r²SCAN+rVV10 gives Sr₆PS₂Br₃ in C2/m, no. 12 a permittivity at 633 nm (ε1) of 1.3 and a permittivity at 633 nm (ε2) of 0.43.
r²SCAN predicts that Ti₄Ir₅In in P4/mmm, no. 123 has a permittivity at 633 nm (ε1) of 13 and a permittivity at 633 nm (ε2) of 18.
r²SCAN predicts that YNi2IrB in P4/mmm has a permittivity at 633 nm (ε1) of 5.1 and a permittivity at 633 nm (ε2) of 22.
r²SCAN predicts that Ho₃Tl₅ in Cmcm, no. 63 has a permittivity at 633 nm (ε1) of -6.9 and a permittivity at 633 nm (ε2) of 22.
r²SCAN+rVV10 predicts that Cu₂GeTe₂ in C2/c, no. 15 has a permittivity at 633 nm (ε1) of 9.0 and a permittivity at 633 nm (ε2) of 18.
r²SCAN predicts that HfCuGe in Pnma, no. 62 has a permittivity at 633 nm (ε1) of 8.6 and a permittivity at 633 nm (ε2) of 19.
r²SCAN gives ScZr₆N₈ in Fm-3m, no. 225 a permittivity at 633 nm (ε1) of 1.2 and a permittivity at 633 nm (ε2) of 3.1.
r²SCAN gives Mn₃S₄ in Fd-3m, no. 227 a permittivity at 633 nm (ε1) of 4.1 and a permittivity at 633 nm (ε2) of 5.8.